crystal	symmetry	theory	remark	energy of formation [eV/atom]	experimental value
Ni2Si	P4/nmm	LDA	doubtful: it includes the strain energy of another functional's geometry	-0.55	Ni2Si (Pnma): formation enthalpy = -33.6 kcal/mol (298 K)
Sr2CaPbS4	P2/m	mBEEF	-	-1.94	-
CsTlGeCl5Br	Imm2	r²SCAN	-	-1.35	-
trigonal AlCuS$_2$	#156	LDA	-	-0.85	-
Sn2TiS3Se3	P3m1	SCAN	doubtful: it includes the strain energy of another functional's geometry	-0.70	-
cubic Sn$_2$La$_6$ON	#225	BLYP	-	-1.31	-
rhombohedral ordered In$_{0.4}$Al$_{0.6}$As$_{0.6}$Sb$_{0.4}$	#160	PBEsol	-	-0.18	-
monoclinic MoZrSi$_2$	#11	PET-OMat-S (machine-learned potential)	doubtful: it relaxed to a cell whose proportions differ from the given one's by over 8%	-0.56	-
tetragonal ordered Sc$_{0.8}$In$_{0.2}$N	#87	PBEsol	-	-1.62	-
rhombohedral Sn$_2$CdPb$_2$S$_5$	#166	r2SCAN+rVV10	-	-0.63	-
tetragonal NbCuNa$_2$S$_4$	#121	PBEsol	-	-0.85	-
RbZnP	P63/mmc	PET-OMat-S+D3(BJ) (machine-learned potential)	-	-0.41	-